NpFeBaO₅ [C2/c] by r2SCAN+U -> electron DOS effective mass 1.8 mₑ, N_c at 300 K 6.1e+19 cm⁻³, E(next same-spin CB) − E(lowest CB) 0.10 eV, energy distance to the bottom of the conduction band of opposite spin 0.32 eV, m_h* 9.4 mₑ, hole DOS effective mass 8.1 mₑ
potassium dimolybdate [P1̄] by r2SCAN meta-GGA -> electron DOS effective mass 9.6 mₑ, N_c at 300 K 7.4e+20 cm⁻³, energy separation to the next conduction band 0.04 eV, m_h* 14 mₑ, hole DOS effective mass 13 mₑ, effective valence band density of states (300 K) 1.2e+21 cm⁻³